compound & space group & case & theory & average DOS within approximately ±0.4 eV of the Fermi level [states/eV per atom] & DOS spin polarization near E_F [%] & M_tot per cell [μ_B] & maximum spin magnetic moment on a single atom [μ_B] \\
\hline
Ta3W2Fe & P4/mmm, no. 123 & neutral W vacancy, 24-site supercell & DFT-PBEsol & 0.762 & 9.73 & 2.345 & 1.013 \\